Computed values

r2SCAN run on non-crystalline In–Ga–Zn oxide with [In]:[Ga]:[Zn] = 5:1:3, O atom (bonded to 2 In and 1 Zn at 2.07 to 2.15 Å), no defects, quench #5 (remark: such values missed their lab check; a learned potential made the glass) finished: ¹⁷O C_Q = 3.39 MHz, asymmetry parameter of the nuclear quadrupole interaction = 0.58
LAK on r2SCAN geometries run on SrTiO3 in the cubic Pm-3m structure with 3.7% of the Ti atoms replaced by Sb (6.2×10²⁰ cm⁻³), non-SOC calculation, ordered array of neutral impurities, host at its undoped r2SCAN lattice constants (remark: the same calculation in HSE06 missed its lab check; forms that distort the whole host were lower) finished: theoretical doping-induced band gap change between the host-like band edges = 0.110 eV
HISS run on V_O plus 2 N replacing 2 neighboring O, near the a-Al2O3/a-SiO2 heterointerface, 0.6 Å from interface 1 on the amorphous Al2O3 side (remark: one site in one model; a metastable level in HSE06; a nearby site is lower; a lower state of another sort isn't counted; includes a wider rearrangement of the stack; the same calculation in HSE06 missed its lab check) finished: +2/+1 trap level above the valence band edge of amorphous Al2O3 = 3.44 eV, +1/0 trap level above the valence band edge of amorphous Al2O3 = 1.21 eV
HSE06 on r2SCAN geometries run on amorphous indium-zinc oxide (1:3 In:Zn), Zn atom (bonded to 4 O; 2.36 Å from the defect) at interstitial H (charge +1; as a hydroxyl; nearest metals Zn at 2.4 Å, Zn at 2.5 Å, In at 2.6 Å, In at 2.9 Å and Zn at 2.9 Å) (remark: such values missed their lab check; a learned potential made the glass; includes a lasting rearrangement of the glass) finished: nuclear quadrupole coupling constant C_Q of ⁶⁷Zn = 25.8 MHz
PBEsol on r2SCAN+rVV10 geometries run on substrate-free ZrO2 film 6 cation layers thick, cut parallel to the (001) plane of the monoclinic P21/c crystal, 2x1 cell, bare film, Dy-doped at 2 Zr sites with 1 O vacancy, cell area 54 Å², dopants in the 2nd cation layer (remark: the same calculation in r2SCAN+rVV10 missed its lab check; includes a lasting rearrangement of the host; includes the doped film's leaving its phase with the dopants in the middle) finished: segregation energy of dysprosium relative to the middle of the film, negative if favourable = -0.222 eV per Dy
r2SCAN run on non-crystalline In–Ga–Zn oxide with [In]:[Ga]:[Zn] = 2:3:1, In atom (neighbours O at 2.13, 2.14, 2.14, 2.21 and 2.21 Å; H at 1.92 Å; nearest metal Ga at 3.17 Å; 1.92 Å from the defect) at interstitial H (charge -1; as H on metal; nearest metals In at 1.9 Å, In at 1.9 Å, In at 2.8 Å, Ga at 3.0 Å and Ga at 3.1 Å) (remark: such values missed their lab check, which had only other elements; a learned potential made the glass; usually not the lowest form at this charge; includes a lasting rearrangement of the glass) finished: ¹¹⁵In quadrupole coupling C_Q (eQV_zz/h) = 127 MHz, asymmetry parameter of the nuclear quadrupole interaction = 0.44
PBEsol on r2SCAN geometries run on W2C (P-31m), interstitial V (remark: not checked against measurements) finished: solution energy of V relative to bulk V = 3.90 eV
r2SCAN ΔSCF on HSE06 geometries run on Al2O3 on Ge(001), Al atom (bonded to 5 O at 1.77 to 2.07 Å; 3.6 Å from the defect's centre; 4.4 Å into the amorphous Al2O3 from the interface) at an O vacancy (charge 0; 3.5 Å into the amorphous Al2O3 from the interface) in a stack (remark: atoms' shifts narrowly missed their lab check; one small model of the interface; the frozen core made Al's shifts 12% off in test molecules) finished: Al 2p core-level shift (CLS) referenced to the same atom in the defect-free cell = 0.14 eV
r2SCAN ΔSCF on r2SCAN+rVV10 geometries run on a-HfO2 (6.7 OH/nm²), surface Hf atom (bonded to 6 O, and to N of the adsorbate; 3.2 Å below the adsorbate-free surface's top heavy atom) beside intact adsorbed HNEtMe, adsorbate coverage of 0.84 per nm² (remark: its lab check passed, but had no case like this; one small patch, and a learned potential made the glass; its calibration, in a metal, may not carry over; less sure for a transition metal in a compound) finished: BE(Hf 4f7/2) relative to E_vac of the surface prior to adsorption (single-line experimental calibration) = 20.74 eV
r2SCAN on r2SCAN+rVV10 geometries run on 2H-MoSe2 (P63/mmc) with Ge on 2.08% of the Se sites (6.7×10²⁰ cm⁻³), bulk layered crystal, periodic array of neutral dopants, at the undoped r2SCAN+rVV10 lattice, no spin-orbit coupling (remark: not checked against measurements; one dopant per cell can't show mixed charge states) finished: number of free charge carriers in the host bands per impurity atom = 0.00
HSE06 on r2SCAN geometries run on amorphous InGaZnO4 of low density (4.75 g/cm³), O atom (bonded to 2 In and 1 Zn; 2.68 Å from the defect) at an O vacancy (charge 0; the missing O was bonded to 2 In and 1 Ga; nearest metals In at 1.5 Å, Ga at 1.7 Å, Zn at 2.5 Å, In at 2.7 Å and Ga at 3.0 Å) (remark: such values missed their lab check; a learned potential made the glass; includes a lasting rearrangement of the glass) finished: ¹⁷O C_Q = 4.80 MHz
HSE06 run on As_Al near the Al2O3/cation-terminated In0.5Ga0.5As(001) interface, 5.8 Å into the amorphous Al2O3 from interface 1, the upper cation-terminated (001) face of In0.5Ga0.5As against Al2O3, at a site bonded to 5 O (remark: one site in one model) finished: M_tot (spin) for charge state 0 = 0.00 Bohr magnetons, d_min of the As atom (bond to O, q = 0) = 1.803 angstrom, atomic charge of As in the intrinsic atomic orbital basis, charge state 0 = 1.36 e
r2SCAN on r2SCAN+rVV10 geometries run on hydroxylated wurtzite ZnO(0001), with 5.6 bridging OH per nm², Cl atom (in Cl4Ta; bonded to Ta; Cl-Ta 2.33 Å; one of 2 alike) of reacted TaCl5 (split into Cl4Ta (on O and Zn) and Cl (on Zn)), coverage 0.92 per nm² (remark: the slab has an unscreened polarization field; other products may be lower) finished: Bader charge on Cl in the ground state = -0.57 e, Bader charge of Cl with the core hole (hole charge included) = 0.09 e, core-hole-induced increase in the adsorbate's Bader electron count (overestimates CT) = 0.26, range (max − min) of Cl 2p3/2 shifts over like atoms in the initial-state approximation = 0.34 eV
HSE06 on r2SCAN geometries run on non-crystalline In–Ga–Zn oxide with [In]:[Ga]:[Zn] = 4:1:1, Zn atom (neighbours O at 1.86, 1.91, 2.01 and 2.17 Å; nearest metal In at 3.10 Å; 3.87 Å from the defect) at interstitial H (charge +1; as a hydroxyl; nearest metals Ga at 2.7 Å, Ga at 2.7 Å, In at 2.8 Å, In at 2.8 Å and In at 3.0 Å) (remark: such values missed their lab check; a learned potential made the glass) finished: nuclear quadrupole coupling constant C_Q of ⁶⁷Zn = -27.9 MHz, asymmetry parameter of the nuclear quadrupole interaction = 0.70
PBE0-D3(BJ)/SMD//B3LYP-D4 with no outer waters run on aqueous conversion of [Au(C2H6NO)(H2O)2]²⁺ (square planar, singlet, ligand bound by 1 alcohol O and 1 amine N) to [Au(C2H7NO)(OH)(H2O)]²⁺ (square planar, singlet, ligand bound by 1 alcohol OH and 1 amine N, protonated at coordinated alcohol O), balanced by liquid water; ligand, in any protonation state: ethanolamine (remark: not checked against measurements) finished: ΔG° at 25 °C = 6.0 kJ mol⁻¹
PBE0-D3(BJ) on r2SCAN+rVV10 geometries run on TiSi2O6 in the amorphous state, one He atom (remark: not checked against measurements; a learned potential made the glass) finished: median Ea for permeation (highest transition state on the easiest route through the glass vs. the free gas, n = 5 cells) = 0.25 eV
r2SCAN run on non-crystalline In–Ga–Zn oxide with [In]:[Ga]:[Zn] = 1:1:2, Zn atom (neighbours O at 1.90, 2.01 and 2.07 Å; H at 1.68 Å; nearest metal Zn at 2.63 Å; 1.68 Å from the defect) at interstitial H (charge -1; as H on metal; nearest metals Zn at 1.7 Å, Zn at 1.8 Å, Zn at 2.8 Å, Zn at 3.0 Å and In at 3.0 Å) (remark: such values missed their lab check; a learned potential made the glass; usually not the lowest form at this charge; the sign means little, as η is near 1) finished: nuclear quadrupole coupling constant C_Q of ⁶⁷Zn = 24.6 MHz, asymmetry parameter of the nuclear quadrupole interaction = 0.98
HSE06 run on CuAu-ordered GaAlAs2 (P-4m2), point defect Nb_Al, chemically ordered alloy (remark: less sure for a partly filled d or f shell; a charge may not be stable) finished: (+2/+1) defect level above the top of the valence band = 0.00 eV, (+2/+1) defect level below the bottom of the conduction band = 1.85 eV
r2SCAN+rVV10//rev-vdW-DF2 run on CoCp(CO)2 adsorbed on Si-terminated CoSi2(111) precovered with 8.1 H per nm², 1.49 nm² cell (remark: the same calculation in rev-vdW-DF2 missed its lab check on clean surfaces; the layer has a lower arrangement that the search missed) finished: adsorption energy E_ads (negative = bound) = -1.26 eV
r2SCAN+rVV10 on rev-vdW-DF2 geometries run on bare Cu(110) substrate, ordered monolayer of the thiol C12H26S (R-SH → RS* + ½ H2, R = dodecyl), 4.46 molecules/nm², 2 per cell (remark: not checked against measurements) finished: surface work function prior to functionalisation = 4.55 eV
G0W0 from r2SCAN + r2SCAN relaxation energies run on B4C (Cm), Se on C's site, on the 2a site with 6 B neighbours at a mean 1.74 Å (remark: the host's gap may be too narrow; not converged with the cell's size; not checked against measurements) finished: (+2/0) defect level above the top of the valence band = 2.05 eV, (0/−2) defect level above the top of the valence band = 3.32 eV
PBEsol run on cubic RuAl (Pm-3m), randomly placed Ge atoms on Al sites, Al-site fraction 12%, overall site fraction 6.1/100 finished: minimum interatomic distance r_min for Ge-Ge pairs = 3.02 angstrom, minimum interatomic distance r_min for Ge-Al pairs = 2.96 angstrom, minimum interatomic distance r_min for Ge-Ru pairs = 2.50 angstrom, minimum interatomic distance r_min for Al-Al pairs = 2.89 angstrom, minimum interatomic distance r_min for Al-Ru pairs = 2.53 angstrom, minimum interatomic distance r_min for Ru-Ru pairs = 2.82 angstrom
transition-state theory on rev-vdW-DF2//r2SCAN+rVV10 run on silanol-terminated SiO2(101) in the α-cristobalite structure, αOH = 4.9 OH/nm² (single silanols only), reaction O-Mn(C5H5)* + H2S → O-Mn(SH)* + CpH (co-reactant's ligand exchange; following O-H* + MnCp2 → O-Mn(C5H5)* + CpH; the grafted Mn is bonded to one O and one OH of the surface), 1.63 nm² supercell (remark: r2SCAN+rVV10 missed its lab check on barriers; the reference surface isn't in its lowest form; the reference surface relaxed to a lower form) finished: log10(k/s⁻¹) from the adsorbed state at 300 °C = 9.8, log10(k/s⁻¹) from the adsorbed state at 400 °C = 10.2
r2SCAN-D4 on a saddle from the learned potential OrbMol-v2 run on gas-phase ligand exchange Ir(Me-amd)(CO)2 + AlH3 → IrH(CO)2 + AlH2(Me-amd), Me-amd: N,N'-dimethylacetamidinate (remark: not checked against measurements; DFT didn't confirm this saddle) finished: relative electronic energy of the singlet TS for step 2 of 2 (separated reactants taken as zero) = -225.7 kJ mol⁻¹